{"compound": "Nb4N3", "space_group": "#139", "system": "B diffusing interstitially, on the way B takes a site of N and pushes that atom out, at the highest saddle for diffusion within the (001) plane, B next to 6 Nb, host N displaced off the lattice sites", "method": "r²SCAN", "minimum B-Nb distance [Å]": 2.01, "distance from B to the nearest occupied ideal Nb lattice site [Å]": 1.48, "d(B–nearest vacant N site) [Å]": 1.5, "B jump distance [Å]": 3.06}